Simulation summary

With DFT-r2SCAN, we obtain for an added chlorine atom in amorphous Ti35Al15N50 (in one cell, at the most stable site, with nearby atoms Al 2.47, Ti 2.47, Ti 2.57, Al 2.74, N 2.79, N 2.83 Å away) (remark: a most stable site has a host atom moved to another place, and a lower one may have been missed; a learned potential made the glass) a Bader charge on Cl of -0.83 e, an approximate partial volume of Cl of 4.9 Å3 and a greatest distance moved by a host atom (one of the aluminum atoms) of 2.44 Å.